Crystal, Symmetry, System, Theory, Remark, Result
Zn3SeTe2, Cc, -, DFT-HSE06, -, computed band gap 2.08 eV
CsYSnCl6, P312, -, HSE12s, -, electron effective mass 1.89 m_e
VMo2C2 (11-20), R-3m, thickness t = 10.3 Å, mBEEF, doubtful: it includes the strain energy of another functional's geometry, surface energy 2.85 J/m2
La8Ir3RhAu3, R-3m, "V_La^0 center (6-fold site), 30-atom supercell", BLYP, -, density of states within about 0.4 eV of the Fermi level 0.601 states/eV per atom
Ti3CrRu4, P4/mmm, -, DFT-HSE06, doubtful: it includes the strain energy of another functional's geometry, formation energy -0.69 eV/atom
RuB, I41md, "(110) surface, 6.0 Å film", DFT-PBEsol, -, work function 4.31 eV
CsKZn2As2 (11-20), P-3m1, thickness t = 8.4 Å, DFT-r2SCAN, -, surface energy 0.42 J/m2
CdSiN2, Pna2_1, "P_N center (site 2 of 2), site fraction 1/16", optB86b-vdW, doubtful: it includes the strain energy of another functional's geometry, substitution energy 2.25 eV
Be17Ta2, R-3m, -, rev-vdW-DF2, -, density of states within about 0.4 eV of the Fermi level 0.176 states/eV per atom
Ba2SrPd4Bi3, C222, "Pb_Bi center (5-fold site), site fraction 1/9", rev-vdW-DF2, doubtful: it includes the strain energy of another functional's geometry, substitution energy 0.36 eV
Nb2Mo2O11, R-3m, "vanadium at the molybdenum position, site fraction 1/4", optB88-vdW, doubtful: it includes the strain energy of another functional's geometry, substitution energy 0.51 eV
Fe2C, -, "(010) film, about 10 Å thick", DFT-HSE06, -, magnetic moment 1.53 μB/atom
MnAs2F12, P-1, -, DFT-r2SCAN, -, largest spin moment on one atom 4.447 μB
CuGePSe (11-20), R3m, thickness t = 17.3 Å, DFT-PBEsol, -, density of states within about 0.2 eV of the Fermi level 0.193 states/eV per atom
BiTe2Br4, P-1, "sheet, 2-layer stack", SCAN+rVV10, -, computed smallest direct gap 1.258 eV
Mg4PtSi2, R-3m, "(11-20) surface, 11.0 Å film", DFT-HSE06, doubtful: it includes the strain energy of another functional's geometry, surface energy 0.94 J/m2